First-principles data

TiCu2Zn in Fm-3m / r2SCAN meta-GGA / density of states within about 0.2 eV of the Fermi level 0.409 states/eV per atom / mean Fermi velocity 4.562 10⁵ m/s / Drude plasma energy (mean over directions) 4.243 eV / resistivity times mean free path, ρλ (mean over directions) 13.68 10⁻¹⁶ Ω m²
TaZrCGe in P-6m2 / optB88-vdW / density of states within about 0.2 eV of the Fermi level 0.557 states/eV per atom
Cu5ZnAl2 in Cmmm, lattice fixed to that of Ni5ZnAl2 / rMS-RPBEl / density of states within about 0.2 eV of the Fermi level 0.229 states/eV per atom
Hf5Ru3 in P4/mmm / HSE06 hybrid DFT / density of states within about 0.2 eV of the Fermi level 0.486 states/eV per atom
Al2TaC3 in P-3m1, on the lattice of Zr2TaC3 / MS0 / density of states within about 0.2 eV of the Fermi level 0.274 states/eV per atom
Ge2SiC in P-4m2, 6 GPa / GGA-PBEsol / density of states within about 0.2 eV of the Fermi level 0.063 states/eV per atom
MoNi3 in Pmmm / SG4 / density of states within about 0.2 eV of the Fermi level 1.049 states/eV per atom / mean Fermi velocity 2.872 10⁵ m/s
V2H in C222 / r2SCAN meta-GGA / density of states within about 0.2 eV of the Fermi level 0.642 states/eV per atom / mean Fermi velocity 3.544 10⁵ m/s / Drude plasma energy (mean over directions) 5.233 eV / resistivity times mean free path, ρλ (mean over directions) 7.642 10⁻¹⁶ Ω m²
CrIrTe in Cmcm, sheared by +3.6% between the [010] and [001] axes / r²SCAN+D3(BJ) / density of states within about 0.2 eV of the Fermi level 0.352 states/eV per atom / energy relative to the unstrained cell 2.526 meV/atom / shear stress 1.133 GPa
Ta3In in P4/mmm, +1.2% biaxial strain parallel to (100) / rev-vdW-DF2 / density of states within about 0.2 eV of the Fermi level 0.562 states/eV per atom / mean Fermi velocity 3.614 10⁵ m/s / energy relative to the unstrained cell 3.525 meV/atom / mean in-plane stress, positive in tension 2.518 GPa
YNiP2 in I-4m2 / DFT-LDA / density of states within about 0.2 eV of the Fermi level 0.308 states/eV per atom / mean Fermi velocity 6.118 10⁵ m/s
hexagonal Sb2Te in P-3m1, -0.75% biaxial strain parallel to (10-10) / rVV10 / density of states within about 0.2 eV of the Fermi level 0.060 states/eV per atom / energy relative to the unstrained cell 0.718 meV/atom / mean in-plane stress, positive in tension -0.454 GPa